We ran DFT (PBEsol) on Sn2Mg2SSe3 in No. 156 (on the lattice of Pb2Mg2SSe3) and found that its conduction-band effective mass is 0.41 m_0. We ran EV93 on K6Na6BiAs3 in No. 8 and found that its conduction-band effective mass is 0.10 m_0. When ordered AlP0.2Sb0.8 in No. 160 (+0.5% biaxial strain in the (0001) plane) is calculated with DFT (PBEsol) (remark: doubtful: the gap is so narrow that the bands may be inverted), the conduction-band effective mass is 0.13 m_0. When NaCaPbNbO6 in No. 216 is calculated with TPSS, the conduction-band effective mass is 0.29 m_0. We ran mTASK on an isolated sheet of WMoS3Se (-2% uniaxial strain in its plane, at right angles to a shortest lattice vector) and found that its conduction-band effective mass is 0.40 m_0. We ran DFT (PBEsol) on MgVO3 in No. 63 (+2.4% biaxial strain in the (100) plane) and found that its conduction-band effective mass is 2.17 m_0. We ran rVV10 on F in Pbca and found that its conduction-band effective mass is 3.41 m_0. When P3Cl14Br in I4/m is calculated with r2SCAN meta-GGA, the conduction-band effective mass is 0.83 m_0. When SbGaCl6 in C2 is calculated with rev-vdW-DF2, the conduction-band effective mass is 1.36 m_0. When tribasic sodium phosphate (Na3PO4) in No. 121 (on the lattice of Ag3PO4) is calculated with r2SCAN meta-GGA, the conduction-band effective mass is 0.51 m_0. When Sn3Si2GeN8 in No. 8 (at 5 GPa) is calculated with DFT (PBEsol), the conduction-band effective mass is 0.29 m_0. When ordered In0.5Ga0.5Se in No. 156 is calculated with TASK, the conduction-band effective mass is 0.19 m_0. We ran r2SCAN meta-GGA on ScHfNO2 in No. 74 (at 2.5 GPa) and found that its conduction-band effective mass is 0.90 m_0. When CsRbK2Sr4Bi4 in No. 107 (+1.6% biaxial strain in the (001) plane, other dimensions held) is calculated with GLLB-SC, the conduction-band effective mass is 0.21 m_0. We ran TASK on KTlO in No. 12 (-2.4% uniaxial strain along [010]) and found that its conduction-band effective mass is 0.51 m_0. We ran SCAN on MgTl2HfTe4 in No. 125 and found that its conduction-band effective mass is 0.40 m_0. We ran WC on Cu2NbVO6 in R3 (-4.5% uniaxial strain along [0001]) and found that its conduction-band effective mass is 2.26 m_0. When SbInO3 in No. 8 is calculated with DFT (PBEsol) (remark: doubtful: it relaxed to a cell whose proportions differ from the given one's by over 8%), the conduction-band effective mass is 0.44 m_0. We ran r2SCAN+D3(BJ) on C8H10P2 in No. 14 (remark: doubtful) and found that its conduction-band effective mass is 1.79 m_0. When Tl4C2Te5Se in No. 5 is calculated with HLE16, the conduction-band effective mass is 1.85 m_0. We ran r2SCAN meta-GGA on AgHgSI in No. 51 (+2.4% biaxial strain in the (001) plane) and found that its conduction-band effective mass is 0.26 m_0. When GaAlPAs in No. 156 (-1.5% biaxial strain in the (0001) plane) is calculated with BEEF-vdW (remark: doubtful), the conduction-band effective mass is 0.10 m_0. When Sn2MgO3 in No. 31 is calculated with rev-vdW-DF2, the conduction-band effective mass is 0.45 m_0. When GeMn2F6 in No. 162 is calculated with DFT (PBEsol) (remark: doubtful), the conduction-band effective mass is 3.48 m_0. When Ge2SeTe in Pmn21 (+1.2% biaxial strain in the (010) plane) is calculated with r2SCAN+rVV10, the conduction-band effective mass is 0.31 m_0. We ran r2SCAN meta-GGA on NaAu3ZrTe4 in No. 111 and found that its conduction-band effective mass is 0.44 m_0. When ordered Hg0.4Mg0.6Se in No. 160 is calculated with r2SCAN meta-GGA, the conduction-band effective mass is 0.09 m_0. When C18H8N4S2 in C2/m is calculated with rVV10, the conduction-band effective mass is 1.96 m_0. When C22H12N2O2S in No. 2 is calculated with rVV10 (remark: doubtful), the conduction-band effective mass is 4.92 m_0. When C2HgN2Se2 in No. 12 (on the lattice of C2HgN2S2) is calculated with HSE06+D3, the conduction-band effective mass is 0.67 m_0. We ran N12 on SnSi3O8 in C2 and found that its conduction-band effective mass is 1.00 m_0. When Ga6AlInAs7Sb in No. 8 (-0.5% uniaxial strain along [001]) is calculated with DFT (PBEsol) (remark: doubtful: the gap is so narrow that the bands may be inverted), the conduction-band effective mass is 0.03 m_0.